- monoclinic MnH2Cl4 (space group C2/m): r2SCAN+U+rVV10 electrons per atom (filled shells, Mn 3d) 5.2, band centre from the valence band top (filled shells, Mn 3d) -3.03 eV, electrons per atom (filled shells, H 1s) 0.4, band centre from the valence band top (filled shells, H 1s) -6.28 eV, electrons per atom (filled shells, Cl 3p) 5.5, band centre from the valence band top (filled shells, Cl 3p) -2.81 eV